Crystal & Case & Functional & Remark & Result \\
\hline
amorphous SiO2 with 4.1 OH per nm² & reaction O-H* + MoO2Cl2 → O-MoO2Cl* + HCl at a full inhibitor layer of acetic acid (bound by AcOH + OH* → C2H3O2* + H2O; 3.4 per nm²), 1.45 nm² cell, gas at 10 Pa & transition-state theory on r²SCAN+rVV10 & not checked against measurements; one patch of a glass that a learned potential made; the slab has a lower form; with estimated vibrations & log10 of the net rate per site in s⁻¹, ignoring competing reactions (250 °C) -5.9; log10 of the net rate per site in s⁻¹, ignoring competing reactions (400 °C) -4.8; log10 of the net rate per site in s⁻¹, ignoring competing reactions (550 °C) -4.0 \\
amorphous HfO$_{2}$ surface with an OH density of 6.7 nm⁻² & reaction O-H* + Hf(MeCp)2Me(OMe) → O-Hf(MeCp)2Me* + MeOH (Hf(MeCp)2Me(OMe) = methoxo(methyl)bis(methylcyclopentadienyl)hafnium) at a full inhibitor layer of trimethoxy(propyl)silane (bound by Si(nPr)(OMe)3 + H* → SiC5H13O2* + CH4O; 2.5 per nm²), 1.19 nm² slab cell, gas phase at 10 Pa & transition-state theory on rev-vdW-DF2//r²SCAN+rVV10 & not checked against measurements; a structure isn't fully relaxed; from a constrained structure, not a true saddle; one patch of a glass that a learned potential made; the final products' energy is unknown; with estimated vibrations & log10 of the net rate per site in s⁻¹, ignoring competing reactions (150 °C) -54.8; log10 of the net rate per site in s⁻¹, ignoring competing reactions (250 °C) -45.1; log10 of the net rate per site in s⁻¹, ignoring competing reactions (350 °C) -38.5 \\
amorphous Si$_{3}$N$_{4}$ film surface with NH$_{2}$ and NH site densities of 4.3 and 4.3 nm⁻², respectively & reaction [C2H3O2]* + Hf(NMe2)4 → NMe2* + [C2H3O2]Hf(NMe2)3 (Hf(NMe2)4 = tetrakis(dimethylamido)hafnium) at a full inhibitor layer of acetic acid (bound by AcOH + NH2* → C2H3O2* + NH3; 4.3 per nm²), 1.16 nm² slab cell, gas phase at 10 Pa & transition-state theory on ωB97M-V//r²SCAN+rVV10 & not checked against measurements; an unconfirmed saddle; its edge-sharing tetrahedra may be unusually reactive; one patch of a glass that a learned potential made; the slab has a lower form; with estimated vibrations & log10 of the net rate per site in s⁻¹, ignoring competing reactions (150 °C) -15.3; log10 of the net rate per site in s⁻¹, ignoring competing reactions (250 °C) -13.6; log10 of the net rate per site in s⁻¹, ignoring competing reactions (350 °C) -12.4 \\
bare Mo(110) & reaction C2F3O* → CF3* + CO* at a full inhibitor layer of CF3COOH (bound by CF3COOH → C2OF3* + O* + ½ H2; 3.9 per nm²), 1.54 nm² cell & transition-state theory on optB88-vdW//r²SCAN+rVV10 & r2SCAN+rVV10 missed its lab check on layers' densities and losses; faster ways of decomposing weren't searched; the product can fall back, so it assumes a further step that takes 1 s; the products may lie far above their lowest places & log10 of the net rate per site in s⁻¹, ignoring competing reactions (150 °C) -15.8; log10 of the net rate per site in s⁻¹, ignoring competing reactions (250 °C) -12.8; log10 of the net rate per site in s⁻¹, ignoring competing reactions (350 °C) -10.7; log10 of the net rate per site in s⁻¹, ignoring competing reactions (450 °C) -9.2 \\
amorphous Al$_{2}$O$_{3}$ surface with an OH density of 7.2 nm⁻² & reaction O-H* + MoOF4 → O-MoOF3* + HF at a full inhibitor layer of (dimethylamino)trimethylsilane (bound by SiMe3(NMe2) + H* → SiC3H9* + C2H7N; 2.7 per nm²), less one molecule per cell,, 1.11 nm² slab cell, gas phase at 10 Pa & transition-state theory on rev-vdW-DF2//r²SCAN+rVV10 & not checked against measurements; one patch of a glass that a learned potential made; the slab has a lower form; with estimated vibrations & log10 of the net rate per site in s⁻¹, ignoring competing reactions (250 °C) 4.2; log10 of the net rate per site in s⁻¹, ignoring competing reactions (400 °C) 3.6; log10 of the net rate per site in s⁻¹, ignoring competing reactions (550 °C) 3.0 \\
clean ruthenium (0001) surface & reaction Ru(tmm)(CO)3 → Ru(tmm)(CO)2* + CO* (Ru(tmm)(CO)3 = tricarbonyl(trimethylenemethane)ruthenium) at a full inhibitor layer of benzaldehyde (bound by benzaldehyde → C7H5O* + ½ H2; 2.5 per nm²), less one molecule per cell,, 1.57 nm² slab cell, gas phase at 10 Pa & transition-state theory on rev-vdW-DF2//r²SCAN+rVV10 & not checked against measurements; from a constrained structure, not a true saddle; the inhibitors move aside, over an unknown barrier; the rate leaves out the wait in a deeper state, so may be far too fast; the top may be a constrained point on the way into the layer; with estimated vibrations & log10 of the net rate per site in s⁻¹, ignoring competing reactions (150 °C) -1.5; log10 of the net rate per site in s⁻¹, ignoring competing reactions (250 °C) -1.5; log10 of the net rate per site in s⁻¹, ignoring competing reactions (350 °C) -1.5 \\
clean tungsten (110) surface & reaction [C2H3O2]* + Mo(NMe2)4 → NMe2* + [C2H3O2]Mo(NMe2)3* (Mo(NMe2)4 = tetrakis(dimethylamido)molybdenum) at a full inhibitor layer of acetic acid (bound by AcOH → C2H3O2* + ½ H2; 7.4 per nm²), 1.48 nm² slab cell, gas phase at 10 Pa & transition-state theory on r²SCAN+rVV10 & not checked against measurements; from a constrained structure, not a true saddle; the final products' energy is unknown; with estimated vibrations & log10 of the net rate per site in s⁻¹, ignoring competing reactions (150 °C) -100.1; log10 of the net rate per site in s⁻¹, ignoring competing reactions (250 °C) -82.1; log10 of the net rate per site in s⁻¹, ignoring competing reactions (350 °C) -69.9 \\
TiN(111) terminated by a full O overlayer where the next N plane would sit, with one H per three O & reaction OH* + Hacac → acac* + H2O (Hacac = acetylacetone (enol)), 0.93 nm² slab cell, gas phase at 10 Pa & transition-state theory on rev-vdW-DF2//r²SCAN+rVV10 & this method missed its lab check on sticking probabilities; a higher saddle may lie on the way & log10 of the net rate per site in s⁻¹, ignoring competing reactions (150 °C) -26.3; log10 of the net rate per site in s⁻¹, ignoring competing reactions (250 °C) -21.4; log10 of the net rate per site in s⁻¹, ignoring competing reactions (350 °C) -18.0; log10 of the net rate per site in s⁻¹, ignoring competing reactions (450 °C) -15.6 \\